DFT results

ScNb3 (#10), uniaxially strained by -2% along [100]; PBEsol; distance from Nb to its farthest first-shell neighbor: 3.538 Å; strain averaged over the two transverse directions: 0.775 %